Simulation summary

The N–Zr complex (Nᵢ–Zr_Al) in w-AlN (charge +1, spin 1/2, about C1 symmetry, nucleus: N with 4 Al at 1.86 to 1.90 Å, 3.73 Å from the atom with the most spin) was studied in HSE06, where its principal ¹⁴N hyperfine value (smallest in size) equals 4.00 MHz, its principal ¹⁴N hyperfine value (middle in size) equals 4.03 MHz, its principal ¹⁴N hyperfine value (largest in size) equals 8.34 MHz and its core-polarization part of the isotropic ¹⁴N hyperfine coupling equals -1.26 MHz.